First-principles data

[r2SCAN meta-GGA] ThRhP (P63/mmc): V/N = 19.7 Å3/atom
[HSE06 hybrid DFT] cesium hexabromoselenate (Fm-3m): calculated minimum vertical gap between the valence and conduction bands = 2.76 eV
[r2SCAN+rVV10] Ag9GaTe2S4 (P213): ρ_calc = 7.06 g/cm³, ΔE vs. competing phases = -8 meV per atom, cohesive energy (E_coh) = 3.29 eV atom⁻¹
[r2SCAN+rVV10] rubidium hexafluorotitanate (P-3m1): magnetic moment = 0.00 Bohr magnetons per atom